Task: estimate the TASK on r2SCAN geometries result for InGaZnO4 (R3m) with Ce on 25% of the Ga sites (3.1×10²¹ cm⁻³) (crystal with Ga and Zn in separate layers, periodic array of neutral dopants, at the undoped r2SCAN lattice, no spin-orbit coupling) (remark: not checked against measurements; dopant states pin the Fermi level, so the carrier count is an estimate).
Answer: mean energy of the third-lowest minority-spin Ce f level in the conduction band (above the valence band edge) 6.08 eV, bottom of the third-lowest minority-spin Ce f level in the conduction band (above the valence band edge) 5.83 eV, top of the third-lowest minority-spin Ce f level in the conduction band (above the valence band edge) 6.70 eV, filling of the third-lowest minority-spin Ce f level in the conduction band 0.0 % and share on Ce of the third-lowest minority-spin Ce f level in the conduction band 47 %